Simulation summary

Q: What does r2SCAN+rVV10 give for the reaction O-Zr(NMe2)3* + N2H4 → O-Zr(NMe2)2(NHNH2)* + HNMe2 (co-reactant's ligand exchange; following O-H* + Zr(NMe2)4 → O-Zr(NMe2)3* + HNMe2; the grafted Zr is bonded to one O and one OH of the surface) on α-cristobalite SiO2(101) slab with 4.9 single Si–OH groups per square nanometer of surface (periodic cell with a 1.63 nm² cross section) (remark: the starting surface has a lower form)?
A: The highest occupied orbital energy E_HOMO of the unreacted slab (vacuum level at zero) is -4.99 eV, the vacuum-referenced LUMO level of the slab prior to the reaction is -1.19 eV and the μz(TS) − μz(initial surface) per cell with z pointing out of the surface is 0.39 e Å.